Cs2Nb2TeSSe4 (space group P1) by PET-MAD-S 1.6 (machine-learned potential) => B0 17 GPa
ordered TaMo0.5W2.5 (space group P-4m2) by PBEsol => B0 290 GPa
AuZnIn (space group F-43m) by HSE06 => B0 79 GPa
ScTiV2P2 (space group I4mm) by PET-OMAD-S (machine-learned potential) => B0 154 GPa
LaCoAl5 (space group P4/mmm) by MACE-MPA-0 (machine-learned potential) => B0 89 GPa
Ti2Ta2C3 (space group C2/m) by HSE06 => B0 244 GPa
TaNiB4 (space group Cmmm) by PBEsol => B0 286 GPa
AgSnSb (space group F-43m) by PBEsol => B0 68 GPa
NbAu3 (space group P4/mmm) by PBEsol => B0 184 GPa
Nb4Pt (space group Fmmm) by PET-OMAD-S (machine-learned potential) => B0 176 GPa
CdSc3O (space group Pm-3m) by BLYP => B0 91 GPa
Pt3Pd3Ag3InGa2 (space group Cmm2) by r²SCAN => B0 154 GPa